Computed values

La3CuAg3 in Imm2
functional: r2SCAN
average Bader volume per La atom: 26.4 Å³
average Bader volume per Cu atom: 20.5 Å³
average Bader volume per Ag atom: 28.0 Å³

tetragonal GaAu5Mg in P4/mmm
functional: r2SCAN
ε_2 at 0.5 eV excluding the intraband (Drude) term: 53
ε_2 at 0.75 eV excluding the intraband (Drude) term: 33
ε_2 at 1 eV excluding the intraband (Drude) term: 29
ε_2 at 1.25 eV excluding the intraband (Drude) term: 18
ε_2 at 1.5 eV excluding the intraband (Drude) term: 12
ε_2 at 2 eV excluding the intraband (Drude) term: 7.6